Computed values

mBEEF gives a neutral Pt vacancy (V_Pt) (site 2 of 2) in trigonal Pt2Ti2SSe7 (P3m1) (36-atom cell, from the pure elements) (remark: doubtful: it includes the strain energy of another functional's geometry) a ΔE_f of 3.42 eV.

vdW-DF3-opt1 gives a neutral Pd-on-Sr antisite (Pd_Sr) in rhombohedral PdMgSrBa (R3m) (28-atom cell, from the pure elements) (remark: doubtful: it includes the strain energy of another functional's geometry) a ΔE_f of 0.79 eV.

PBEsol gives a neutral Sr-on-Ba antisite (Sr_Ba) in trigonal Au6SrBa2 (P-31m) (27-atom cell, from the pure elements) a ΔE_f of 0.04 eV.

PET-OMat-S (machine-learned potential) predicts that a neutral Ca interstitial in CaLa6Te8 (I4/mmm) (30-atom cell, from the pure elements) has a ΔE_f of -1.38 eV.

r2SCAN predicts that a neutral Si vacancy (V_Si) in rhombohedral Fe2LaSi (R3m) (32-atom cell, from the pure elements) has a ΔE_f of 3.39 eV.

BEEF-vdW predicts that a neutral Se interstitial (Se_i) in cubic Sc4As3Se (Pm-3m) (32-atom cell, from the pure elements) (remark: doubtful: it includes the strain energy of another functional's geometry) has a ΔE_f of 4.00 eV.

PBEsol predicts that a neutral Mn interstitial (Mn_i) in trigonal MnFrO6At (P312) (27-atom cell, from the pure elements) (remark: not the ground state) has a ΔE_f of 1.55 eV.

LDA gives a neutral B vacancy (V_B) (site 5 of 6) in monoclinic B6As5Sb (Pm) (48-atom cell, from the pure elements) (remark: doubtful: it includes the strain energy of another functional's geometry) a ΔE_f of 2.10 eV.

SevenNet-0 (machine-learned potential) gives a neutral Ni vacancy (V_Ni) (site 1 of 4) in rhombohedral Ni8LaCa3 (R3m) (36-atom cell, from the pure elements) a ΔE_f of 1.37 eV.

PET-OMAD-S (machine-learned potential) predicts that a neutral Mg vacancy (V_Mg) in tetragonal Ag2MgCa3 (P4/mmm) (24-atom cell, from the pure elements) has a ΔE_f of 0.68 eV.

LDA predicts that a neutral N interstitial defect (N_i) in tetragonal BiCu2Sc2 (P4/mbm) (30-atom cell, from the pure elements) (remark: doubtful: it includes the strain energy of another functional's geometry) has a ΔE_f of -2.63 eV.

r²SCAN+D4 gives a neutral Zn vacancy (V_Zn) in trigonal ZnCd2Mg3S6 (P3m1) (48-atom cell, from the pure elements) (remark: doubtful: it includes the strain energy of another functional's geometry) a ΔE_f of 4.77 eV.

PBEsol gives a neutral Au-on-Sn antisite (Au_Sn) in trigonal Sn2In4Au3 (P-3m1) (36-atom cell, from the pure elements) a ΔE_f of 0.19 eV.

OFR2 gives a neutral Cu vacancy (V_Cu) (5-fold site) in tetragonal Zn4Cu3La2Mg (P-4m2) (30-atom cell, from the pure elements) (remark: doubtful: it includes the strain energy of another functional's geometry) a ΔE_f of 0.76 eV.

HSE06 gives a neutral Cu-on-Ag antisite (Cu_Ag) (12-fold site) in monoclinic Cu2Ag (C2/m) (36-atom cell, Ag-rich) (remark: doubtful: it includes the strain energy of another functional's geometry) a ΔE_f of 0.04 eV.

HSE06 predicts that a neutral H interstitial defect (H_i) in tetragonal RhRuLaAs2 (I-4m2) (25-atom cell, from the pure elements) (remark: doubtful: it includes the strain energy of another functional's geometry) has a ΔE_f of 0.40 eV.

AM05 gives a neutral Sc interstitial in Sc3Si5 (P31m) (24-atom cell, Sc-rich) (remark: doubtful: it includes the strain energy of another functional's geometry) a ΔE_f of 1.36 eV.

HSE06 predicts that a neutral Al-on-Mo antisite (Al_Mo) (site 1 of 2) in tetragonal Al2RuMo5 (P-4m2) (32-atom cell, from the pure elements) (remark: doubtful: it includes the strain energy of another functional's geometry) has a ΔE_f of -0.25 eV.

HSE06 gives a neutral Hf vacancy (V_Hf) in cubic ZnIr2Hf (Fm-3m) (32-atom cell, from the pure elements) (remark: doubtful: it includes the strain energy of another functional's geometry) a ΔE_f of 6.07 eV.

PBEsol gives a neutral Cs interstitial in CsLiCu2Br4 (I222) (32-atom cell, from the pure elements) a ΔE_f of -0.01 eV.

r²SCAN+rVV10 predicts that a neutral C interstitial defect (C_i) in trigonal Al3Cu2Co (P3m1) (54-atom cell, from the pure elements) has a ΔE_f of 1.15 eV.

PBEsol gives a neutral Ta-on-In antisite (Ta_In) in rhombohedral TaInMn2O6 (R3) (40-atom cell, from the pure elements) a ΔE_f of -1.00 eV.

PBEsol gives a neutral Si vacancy (V_Si) (site 5 of 15) in trigonal ordered Sn0.0625Si0.9375 (P3m1) (64-atom cell, Si-rich) (remark: doubtful: the cell, or its vacuum, may be too small for this result) a ΔE_f of 2.61 eV.

r²SCAN-L gives a neutral Ru vacancy (next to 8 Al, 1 Co and 5 Ru) in Ru3CoNiAl5 (P4mm) (40-atom cell, from the pure elements) (remark: doubtful: it includes the strain energy of another functional's geometry) a ΔE_f of 1.33 eV.